First-principles data

TiPd5P (titanium palladium phosphide) in P4/mmm / HSE06 / density of states within about 0.2 eV of the Fermi level: 0.367 states/eV per atom / shear modulus (Hill average): 55.41 GPa / Young's modulus (Hill average): 151.5 GPa / elastic constant C11: 235.2 GPa / elastic constant C12: 195.3 GPa / elastic constant C13: 140.8 GPa
HfTiNb8 in Cmmm, +4.5% biaxial strain in the (010) plane / r²SCAN / density of states within about 0.2 eV of the Fermi level: 1.368 states/eV per atom
Nb2AlC (niobium aluminum carbide) in R3m, same cell size and shape as Nb2GaC / r²SCAN / density of states within about 0.2 eV of the Fermi level: 0.367 states/eV per atom / mean Fermi velocity: 5.119 10⁵ m/s
CaCuO2 (calcium copper oxide) in P4/mmm, ε_biax = +1.6% in the (110) plane / optB86b-vdW / density of states within about 0.2 eV of the Fermi level: 0.181 states/eV per atom / mean Fermi velocity: 6.581 10⁵ m/s / energy relative to the unstrained cell: 4.548 meV/atom / mean in-plane stress, positive in tension: 4.095 GPa
Ga3NPAs in P3m1, under 15 GPa / HLE17 / density of states within about 0.2 eV of the Fermi level: 0.073 states/eV per atom
LaAgZn2 in Fm-3m / PBEsol / density of states within about 0.2 eV of the Fermi level: 0.397 states/eV per atom / mean Fermi velocity: 4.816 10⁵ m/s / Drude plasma energy (mean over directions): 3.494 eV / resistivity times mean free path, ρλ (mean over directions): 22.34 10⁻¹⁶ Ω m²
dicobalt nitride in Pnnm, shear strain of +5.4% between the [010] and [100] directions / HSE06 / density of states within about 0.2 eV of the Fermi level: 0.419 states/eV per atom / energy relative to the unstrained cell: 13.05 meV/atom / shear stress: 8.951 GPa
ScRuCo2C in P4/mmm, +2% biaxial strain in the (001) plane / PBEsol / density of states within about 0.2 eV of the Fermi level: 0.418 states/eV per atom / spin polarisation near the Fermi level: -45.77 % / largest spin moment on one atom: 0.550 μB / energy relative to the unstrained cell: 13.65 meV/atom / mean in-plane stress, positive in tension: 9.113 GPa